DFT results

## H-terminated Si(100)-(2×1) (one H per dimer atom), band of the antisymmetric stretch of H bonded to Ru and Si (one mode per cell) at the reacting site after the step Si-H* + Ru(EtCp)(dmpd) → Si-Ru(EtCp)* + Hdmpd (dmpd = 2,4-dimethylpentadienyl), A_cell = 1.2 nm²
r²SCAN+rVV10 results
remark: not checked against measurements; the product may have lower forms
IIR per cell (E ⊥ surface): 7.8 km/mol

## clean wz-ZnO(10-10) surface, surface Zn atom (bonded to 3 O, and to N of the adsorbate; 0.1 Å above the adsorbate-free surface's top heavy atom; one of 2 alike) beside the adsorbed product of the step SiH2(NEt2)2 → SiH2(NEt2)* + NEt2*, surface concentration Γ = 0.75 nm⁻²
HSE06 ΔSCF on r²SCAN+rVV10 geometries results
remark: its lab check passed, but had no case like this; the product may have lower forms
Zn 2p3/2 binding energy shift relative to the substrate peak: -0.03 eV

## wurtzite aluminum nitride, Li_Al–Ti_Al, charge -2, spin 1/2, about Cs symmetry, nucleus: N with 3 Al at 1.86 to 1.87 Å and 1 Ti at 2.16 Å, 2.16 Å from the atom with the most spin
r²SCAN on HSE06 geometries results
remark: in a test radical the isotropic part was over 25% off the all-electron value
isotropic hyperfine parameter A_iso of ¹⁴N: -1.34 MHz
dipolar hyperfine coupling T of ¹⁴N (A∥ = A_iso + 2T): 1.02 MHz

## amorphous indium gallium zinc oxide with an atomic ratio of In:Ga:Zn = 1:1:4, Zn atom (bonded to 4 O; 3.73 Å from the defect) at an O vacancy with one H 4.2 Å away (charge -1; as H on metal; the missing O was bonded to 4 Zn; the metals nearest to the vacant site are Zn at 1.5 Å, Zn at 1.7 Å, In at 2.1 Å, Zn at 2.7 Å and Zn at 3.3 Å)
r2SCAN results
remark: not checked against measurements; a learned potential made the glass; it may ionize in a larger cell; metals trap two of the electrons, and in HSE06 such forms are almost never as stable as charge +1; without the cell's charged background, about 0.2 eV higher per unit of positive charge; with the core hole its sign may differ
ΔEB(Zn 1s, initial state) with respect to the pristine-film Zn average: -0.08 eV
initial-state contribution to the Zn 1s binding energy shift, referenced to the same atom with no defect present: 0.12 eV

## clean Co(0001), surface Co atom (bonded to 9 Co, and to Al of the adsorbate; 0.1 Å below the adsorbate-free surface's top heavy atom; one of 2 alike) beside the adsorbed product of the step AlCl3 → AlCl2* + Cl*, surface concentration Γ = 1.19 nm⁻²
r²SCAN on r²SCAN+rVV10 geometries results
remark: the product may have lower forms
atoms-in-molecules (AIM) charge on Co in the ground state: -0.63 e
Bader charge on Co in the core-hole state, including the charge of the hole: -0.59 e
site-resolved Co spin moment in the electronic ground state: 1.55 Bohr magnetons
local spin moment ms(Co) with the core hole present: 0.33 Bohr magnetons
max–min spread in initial-state Co 2p3/2 chemical shifts among like atoms: 0.08 eV

## the second transition state in the aqueous oxidation of the Al-As bond of AlCl2(H2O)-AsH2 (a cluster model of AlAs) by H2O2, 3 further explicit waters, etchant at 1 mol/L, multistep oxidation; at this point: Al-O forms
ωB97M-V/SMD//B3LYP-D4 results
Al-As WBO (bond to leaving group): 0.53
charge of the central Al in Knizia's intrinsic atomic orbital scheme: 1.07 e
q_IAO(leaving As): 0.31 e
forming-bond Al–O Wiberg index: 0.09

## chlorine atom adsorbed on the (100) surface of copper, Cl coverage 1.7 atoms/nm², lowest-energy site
rev-vdW-DF2 results
remark: this method missed its lab check on pure metals
reaction energy of HCl(g) → Cl* + ½ H2(g), negative if exothermic: -1.29 eV

## molybdenum phosphide (No. 187), Zn dissolved, element-rich limits at μi = μi(pure element) or where a vacancy formation energy reaches zero, other compounds neglected
PBEsol on r²SCAN geometries results
remark: the same calculation in r2SCAN missed its lab check; this route is in doubt
equilibrium Ea for Mo-vacancy-assisted diffusion from the ground-state site, Mo-rich: 8.38 eV
equilibrium activation energy Q for diffusion via Mo vacancies in the P-rich limit, measured from its lowest-energy site: 4.64 eV